Calculated properties

| Formula | Method | Remark | Result |
|---|---|---|---|
| PbFCl-type BaHCl (001)/cubic MgSe₂ (100) heterojunction | r2SCAN+rVV10 with HSE06 band edges | - | valence offset (film less substrate) -1.76 eV; conduction offset (film less substrate) 0.01 eV |
| ZnSe₀.₇₅Te₀.₂₅–ZnS₀.₁₂₅Se₀.₈₇₅ heterointerface, coherently strained to (110)-oriented ZnSe | HSE06 + spin-orbit coupling | - | electron barrier from the first layer into the second -0.145 eV; hole barrier from the first layer into the second 0.536 eV; calculated first layer's gap 1.952 eV; calculated second layer's gap 2.343 eV |
| P-3m1 SnSe2(0001) on Fm-3m ScN(100) | r2SCAN+rVV10 | - | work of separation 0.58 J/m²; shortest distance across 2.95 Å; interface dipole 1.16 eV |
| P21/c Sr2B2O5(100) on R-3m B6As(01-12) | r2SCAN+rVV10 | - | work of separation 1.58 J/m²; shortest distance across 1.49 Å; interface dipole -4.30 eV |
| I-42d AgAlSe2(110) on I-42d CdGeAs2(110), fit 3 | r2SCAN+rVV10 | - | work of separation 0.66 J/m²; shortest distance across 2.40 Å; interface dipole 0.17 eV |
| a-Ge₀.₇Sm₀.₃O₁.₈₅ gate dielectric on GaN | dielectric-dependent PBE0 | a learned potential made the glass; 4f levels left out | calculated insulator gap 5.890 eV |
| orthorhombic CaNb₂O₄ (100) on top of cubic BaSnO₃ (100) | r2SCAN+rVV10 | - | work of separation 2.07 J/m²; shortest distance across 2.05 Å; interface dipole -0.59 eV |
| Au (111) coating on AlN (112̄0) | r2SCAN+rVV10 | this method failed its lab check | work of separation 1.44 J/m²; work of adhesion (at most twice the metal's surface energy) 1.44 J/m²; contact angle 80 degrees |